| formula | symmetry | system | functional | remark | result |
|---|---|---|---|---|---|
| monoclinic O<sub>2</sub>Zr | - | carbon incorporated on the oxygen sublattice neighboring germanium incorporated on the zirconium sublattice, charge -2, on the O site with 4 Zr at 2.15 to 2.27 Å, atom: C with 1 Ge at 1.90 Å and 3 Zr at 2.24 to 2.31 Å, part of the defect | HSE06 ΔSCF on r2SCAN geometries | such values missed their lab check | C 1s XPS chemical shift vs. interstitial C (q = +4) -11.51 eV |
| amorphous indium-gallium oxide (1:1 In:Ga) | - | In atom (bonded to 7 O; 2.69 Å from the defect) at interstitial H (charge +1; as a hydroxyl; nearest metals In at 2.6 Å, In at 2.7 Å, In at 2.7 Å, In at 3.0 Å and Ga at 3.0 Å) | LAK on r2SCAN geometries | such values missed their lab check, which had only other elements; a learned potential made the glass; includes a lasting rearrangement of the glass | C_Q(¹¹⁵In) -197 MHz |
| 4H-SiC(000-1) with a single hydrogen atom chemisorbed on each first-layer C atom | - | etch step (*Si)3CH + HF(g) → (*Si)2CH2 + *SiF (HF breaking the C-Si back bond), 0.98 nm² supercell | RPBE//r2SCAN+rVV10 | not checked against measurements; on the hexagonally stacked one of this polytype's two terraces | E<sub>ads</sub> of the reactant (negative if bound) 0.02 eV |
| AlTi | P4/mmm, #123 | bound O–vacancy pair, with the vacancy on the Al site,, O coordinated by 1 Al and 4 Ti, one Ti displaced from its site onto the Al sublattice, vacancy formation energy included, O referenced to O<sub>2</sub> gas and removed Al to elemental Al | DFT (r2SCAN) | not checked against measurements; run without spin, though r2SCAN would give the crystal moments | solution energy without ZPE correction -2.06 eV; dissolution energy including zero-point vibrational energy -2.03 eV |
| TiN(111), with a full layer of O in the places of the next N, after adsorbing 9.7 Cl per nm² | - | surface unit cell of 0.93 nm² | r2SCAN+rVV10 | a rebuilt layer, which a real surface needn't reach | mean net Bader charge before modification, lifted surface Ti atoms bonded to 3 added Cl atoms 2.09 e; final mean Bader charge on lifted surface Ti with 3 bonds to added Cl 2.25 e; mean bond length before surface treatment for the retained back bonds to oxygen of a lifted surface titanium atom binding 3 added Cl 1.957 angstrom; average length of the remaining back bonds to O on the modified surface, for lifted surface Ti binding 3 added Cl 1.834 angstrom |
| amorphous MoO<sub>3</sub>, OH coverage 4.1 nm⁻² (native MoOx model) | - | reaction O-H* + Hf(NMe2)4 → O-Hf(NMe2)3* + HNMe2 (Hf(NMe2)4 = tetrakis(dimethylamido)hafnium) at a full inhibitor layer of aniline (bound by aniline + OH* → C6H6N* + H2O; 2.7 per nm²), 1.46 nm² supercell, gas pressure 10 Pa | transition-state theory on r2SCAN+rVV10 | not checked against measurements; a structure isn't fully relaxed; one patch of a glass that a learned potential made; with estimated vibrations | E<sub>a</sub> for desorption of the gaseous product (Arrhenius, 250 °C) 0.78 eV; log10 of the pre-exponential factor for product desorption in s⁻¹ at 250 °C 18.8; log10(k<sub>des</sub>/s⁻¹) of the gaseous product at 250 °C 11.3 |
| amorphous indium gallium zinc oxide with an atomic ratio of In:Ga:Zn = 1:1:2 | - | O atom (bonded to 1 Ga and 3 Zn; to 1 Ga and 2 Zn without the defect; 2.58 Å from the defect) at an O vacancy (charge +2; the missing O was bonded to 1 In, 1 Ga and 2 Zn; nearest metals Zn at 1.8 Å, In at 2.3 Å, Zn at 2.5 Å, Zn at 3.0 Å and Ga at 3.1 Å) | LAK on r2SCAN geometries | such values missed their lab check; a learned potential made the glass; includes a lasting rearrangement of the glass; the sign means little, as η is near 1 | ¹⁷O quadrupole coupling C_Q (eQV_zz/h) 1.07 MHz |
| the aqueous cleavage of the Si-N bond of Si(OH)3-NH2 (a cluster model of silicon nitride) by water (helped by H3PO4) | - | 3 further explicit waters, etchant at 1 mol/L, associative path | LC-ωPBE-D3(BJ)/SMD//B3LYP-D4 | this method missed its lab check | G(reactant complex) − G(separated reactants) at 25 °C -12.0 kJ/mol; free energy of the Si–O bond-forming transition state TS1 relative to the isolated reactants at 25 °C 21.4 kJ/mol; G<sub>rel</sub> of the 1st intermediate (adduct, T = 25 °C, referenced to separated reactants) -2.4 kJ/mol; Gibbs energy ΔG of the 2nd intermediate (addition complex) relative to the infinitely separated reactants at 25 °C -7.7 kJ/mol; TS3 free energy vs. free reactants (Si-N bond rupture, 25 °C) 6.0 kJ/mol; G(product complex) − G(separated reactants) at 25 °C -65.5 kJ/mol |
| aqueous [Rh(OH)<sub>3</sub>(H<sub>2</sub>O)<sub>3</sub>] complex | - | octahedral, S = 0 | B3LYP-D4/C-PCM with no outer waters | - | O-H bond distance (most positive H) 0.972 angstrom; zero-point energy (ZPE) 302.2 kJ/mol; Rh coordination number 6 |
| the gas-phase reaction [BH2I]2 → 2 BH2I | - | - | a collision-limit estimate on ωB97M(2)//PBE0-D3(BJ) | not checked against measurements | upper-bound log10 k(p→∞) at 200 °C, with k in s⁻¹ 6.7; upper-bound log10 k(p→∞) at 300 °C, with k in s⁻¹ 8.8; upper-bound log10 k(p→∞) at 400 °C, with k in s⁻¹ 10.2 |
| a 5-atom Au cluster on bare GaN(10-10) | - | lowest form found, unreacted with the surface | DFT-PBEsol | the same calculation in r2SCAN+rVV10 missed its lab check; a larger cell may hold a lower, longer shape | energy per atom to break the cluster up completely into isolated adatoms on the surface 0.89 eV; reaction energy for cluster(N) → cluster(N−1) + isolated adatom, all adsorbed 1.03 eV; E/atom above the bulk metal 0.72 eV; cluster binding energy per atom with respect to atoms in vacuum (> 0 if bound) 3.01 eV; reaction energy for dissociation into adsorbed fragments of 3 and 2 atoms 0.98 eV |
| cyclo[CH(SiH<sub>2</sub>)CHCHCHCH]* → cyclo[CH(SiH)CHCHCHCH]* + H* on the Sc/Si-terminated ScSi(010) surface (axes c < a < b) | - | - | rev-vdW-DF2 | the program warned about an electronic state | Si-H separation at the saddle point for the dissociating bond 2.46 angstrom; abs(ν<sub>imag</sub>) at the TS, rigid slab 390 cm^-1; Bader charge on the adsorbate in the transition state (net) -1.22 e; ΔZPE‡ (forward) -0.11 eV |